crystal & symmetry & theory & formation energy [eV per atom] \\
\hline
CuAl5S8 & F-43m & r²SCAN & -1.2 \\